AlB2-type calcium disilicide (space group P6/mmm, no. 191) by r²SCAN+SOC => density of states N(E) averaged over approximately EF ± 0.4 eV 0.468 states/eV per atom
orthorhombic Ag2In (space group Cmcm, no. 63) by BEEF-vdW => density of states N(E) averaged over approximately EF ± 0.4 eV 0.306 states/eV per atom
tetragonal TaV4 (space group I4/m, no. 87) by DFT (PBEsol) => density of states N(E) averaged over approximately EF ± 0.4 eV 1.548 states/eV per atom, Hill shear modulus 34.42 GPa, VRH-averaged elastic modulus E 97.56 GPa, C11 247.1 GPa, C12 190.0 GPa, C13 151.6 GPa
Y3Zn (space group P4/mmm) by DFT (r2SCAN) => density of states N(E) averaged over approximately EF ± 0.4 eV 1.206 states/eV per atom
monoclinic Ir7NiTa4 (space group C2/m, no. 12), +2% equibiaxial strain in (001), other strain components zero by OFR2 => density of states N(E) averaged over approximately EF ± 0.4 eV 0.602 states/eV per atom
trigonal PtSe8Zr3 (space group P-3m1, no. 164), at p = 6 GPa by r²SCAN+D3(BJ) => density of states N(E) averaged over approximately EF ± 0.4 eV 0.165 states/eV per atom
SnGeSi4 (space group P3m1), +1.6% uniaxial strain along [0001] by SCAN+rVV10 => density of states N(E) averaged over approximately EF ± 0.4 eV 0.087 states/eV per atom
monoclinic Se4SnZr (space group P2/m, no. 10) by vdW-DF-cx => density of states N(E) averaged over approximately EF ± 0.4 eV 0.351 states/eV per atom, excess enthalpy over a mechanical mixture of R-3m SnSe2 and R-3m ZrSe2 53.92 meV per atom
rhombohedral Al3CuNbTi (space group R3m, no. 160) by hybrid DFT (HSE06) => density of states N(E) averaged over approximately EF ± 0.4 eV 0.429 states/eV per atom, excess enthalpy over a mechanical mixture of R-3m Nb2CuAl3 and R-3m Ti2CuAl3 19.20 meV per atom
trigonal Ba3Bi2FeO9 (space group P-3m1, no. 164), at p = 3 GPa by DFT (r2SCAN) => density of states N(E) averaged over approximately EF ± 0.4 eV 0.080 states/eV per atom, spin polarization near EF -22.67 %, maximum spin magnetic moment on a single atom 3.855 μB
tetragonal AsYZr (space group I4/mmm, no. 139) by DFT (PBEsol) => density of states N(E) averaged over approximately EF ± 0.4 eV 0.798 states/eV per atom
orthorhombic SnTa (space group Cmmm, no. 65) by rev-vdW-DF2 => density of states N(E) averaged over approximately EF ± 0.4 eV 0.552 states/eV per atom
trigonal Nb2S8WZr (space group P3m1, no. 156) by DFT (r2SCAN) (remark: doubtful: the cells may be in different spin or electronic states, so their differences needn't come from the stated change) => density of states N(E) averaged over approximately EF ± 0.4 eV 0.418 states/eV per atom
Ir4Ni (space group I4/m) by DFT (r2SCAN) => density of states N(E) averaged over approximately EF ± 0.4 eV 1.132 states/eV per atom
Sr6Ag3AlSn2 (space group C2), +1% uniaxial strain along [001] by MS1 => density of states N(E) averaged over approximately EF ± 0.4 eV 0.684 states/eV per atom
Au4Al (space group I4/m) by optPBE-vdW => density of states N(E) averaged over approximately EF ± 0.4 eV 0.296 states/eV per atom
tetragonal CuRhTa6W4 (space group I4/mmm, no. 139) by DFT (LDA) => density of states N(E) averaged over approximately EF ± 0.4 eV 0.747 states/eV per atom
ReOs7 (space group P-6m2) by WC => density of states N(E) averaged over approximately EF ± 0.4 eV 0.573 states/eV per atom
Ca2ZnNi2 (space group C2/m) by DFT (PBEsol) => density of states N(E) averaged over approximately EF ± 0.4 eV 0.552 states/eV per atom
L12 PtPd3 (space group Pm-3m) by TPSS => density of states N(E) averaged over approximately EF ± 0.4 eV 1.633 states/eV per atom
rhombohedral Cr2Mo6Sc3Zr (space group R3m, no. 160) by DFT (PBEsol) => density of states N(E) averaged over approximately EF ± 0.4 eV 0.990 states/eV per atom, Hill shear modulus 56.10 GPa, VRH-averaged elastic modulus E 152.2 GPa, C11 267.6 GPa, C12 146.4 GPa, C13 130.3 GPa
tetragonal SSe3Zr4 (space group I4mm, no. 107) by LAK => density of states N(E) averaged over approximately EF ± 0.4 eV 0.563 states/eV per atom
monoclinic N6TiY3Zr2 (space group C2/m, no. 12) by DFT (r2SCAN) => density of states N(E) averaged over approximately EF ± 0.4 eV 0.293 states/eV per atom, highest zone-center phonon frequency of the computed cell 574.8 cm⁻¹, excess enthalpy over a mechanical mixture of R-3m YTiN2 and R-3m YZrN2 12.86 meV per atom
La2Pd4PtAu3Ag2 (space group Pm) by DFT (r2SCAN) => density of states N(E) averaged over approximately EF ± 0.4 eV 0.308 states/eV per atom, highest zone-center phonon frequency of the computed cell 243.1 cm⁻¹, excess enthalpy over a mechanical mixture of Imm2 LaPd2Pt2Ag and Imm2 LaPd2Au2Ag -7.620 meV per atom
rhombohedral AlCTi2 (space group R3m, no. 160) by r²SCAN+D3(BJ) => density of states N(E) averaged over approximately EF ± 0.4 eV 0.389 states/eV per atom
tetragonal La6O2Ti3 (space group I4/mmm, no. 139) by DFT (LDA) => density of states N(E) averaged over approximately EF ± 0.4 eV 1.259 states/eV per atom
SbSe5 (space group P2/m) by DFT (PBEsol) => density of states N(E) averaged over approximately EF ± 0.4 eV 0.326 states/eV per atom, highest zone-center phonon frequency of the computed cell 205.5 cm⁻¹
ZrPdZnIn (space group Imm2) by BEEF-vdW => density of states N(E) averaged over approximately EF ± 0.4 eV 0.385 states/eV per atom
trigonal Al4In2N5P (space group P3m1, no. 156) by BEEF-vdW => density of states N(E) averaged over approximately EF ± 0.4 eV 0.049 states/eV per atom
Zn2InHgAl2 (space group P4mm) by DFT (PBEsol) (remark: doubtful) => density of states N(E) averaged over approximately EF ± 0.4 eV 0.321 states/eV per atom
monoclinic NbO2S4SnTa (space group Cm, no. 8) by DFT (PBEsol) => density of states N(E) averaged over approximately EF ± 0.4 eV 0.276 states/eV per atom
orthorhombic Cu2La3 (space group Fmmm, no. 69) by rev-vdW-DF2 => density of states N(E) averaged over approximately EF ± 0.4 eV 1.200 states/eV per atom